DFT results

| Formula | System | Method | Remark | q_Bader(Cl, reacting atom) at the TS [e] |
|---|---|---|---|---|
| Mo(110) at a terrace loading of 5.4 Cl/nm² | etch step *MoCl2 + *Cl → MoCl3(g) (the Mo is an adatom, and takes Cl from the terrace), 1.12 nm^2 surface supercell | r2SCAN+rVV10 | a structure isn't fully relaxed | -0.60 |